Simulation summary

a (10-10)-oriented hexagonal Ni6Ge2B surface (P-62m) (spin-paired calculation) was studied in r2SCAN, where its E_surf equals 1.80 J m⁻².
monoclinic Mo24N13 (molybdenum nitride) (Pm) was studied in r2SCAN, where its ρ equals 9.47 g/cm3, its decomposition energy (negative if stable) equals 26 meV per atom, its cohesive energy equals 5.69 eV per atom and its density of states at the Fermi level equals 0.44 per eV per atom.
a (114)-oriented monoclinic LaSbSe4 surface (P21/m) was studied in r2SCAN+D4, where its work function Φ equals 4.55 eV.
monoclinic SmEr3S6 (samarium erbium sulfide) (P21/m) was studied in r2SCAN, where its ρ equals 6.12 g/cm3 and its decomposition energy (negative if stable) equals -10 meV per atom.